Calculated properties

monoclinic WVKO₆ (space group Cc, #9) | DD-r²SCANH with spin-orbit coupling | calculated bandgap energy: 4.3 eV
MnGe2O6 (space group P42/mnm) | hybrid DFT (HSE06) | calculated bandgap energy: 3.1 eV
tetragonal Be₁₅ZnO₁₆ (space group P4̄m2, #115) | DFT (r2SCAN) | calculated bandgap energy: 4.2 eV
Cs2AgTaTe4 (space group P-1) | hybrid DFT (HSE06) | calculated bandgap energy: 1.9 eV